DFT results

At the r²SCAN+rVV10 level, the P4/mmm CoPt(100)/R-3m KTbS2(10-11) interface (remark: this method failed a lab check: work of separation) shows a work of separation of 1.36 J/m².
At the r²SCAN+rVV10 level, P4/nmm LaOF(100) on Pnma Bi2S3(100) shows a work of separation of 0.57 J/m², a shortest distance across of 2.34 Å and an interface dipole of -1.54 eV.
At the r²SCAN+rVV10 level, the Pca21 HfO2(110)/Fmmm Cs2P3(100) interface shows a work of separation of 0.72 J/m², a shortest distance across of 2.75 Å and an interface dipole of 1.02 eV.
At the r²SCAN+rVV10 level, Fm-3m TaC(100) on Pm-3m HoRh(110) shows a work of separation of 2.38 J/m², a shortest distance across of 2.08 Å and a contact potential of -0.09 eV.